Computed values

We ran r2SCAN+U on trigonal CoNa2O8RaV2 (P-3) and found that its mean Bader basin volume V_Bader of Na is 8.6 Å^3, its mean Bader basin volume V_Bader of Ra is 26.3 Å^3, its mean Bader basin volume V_Bader of Co is 9.0 Å^3, its mean Bader basin volume V_Bader of V is 7.4 Å^3 and its mean Bader basin volume V_Bader of O is 15.4 Å^3.

We ran DFT (r2SCAN) on orthorhombic K2LiO4V (Cmc2_1) and found that its effective hole mass parallel to a is 2.0 m_0, its hole effective mass along the c axis is 5.4 m_0 and its hole eff. mass (b direction) is 16 m_0.

When tetragonal Cl5GaK4 (I4/m) is calculated with hybrid DFT (HSE06), the calculated band-gap energy is 4.45 eV.

When ThCr2Si2-type Ir2Si2Tb is calculated with DFT (r2SCAN), the density of states at the Fermi energy including spin-orbit interaction is 0.37 per eV per atom.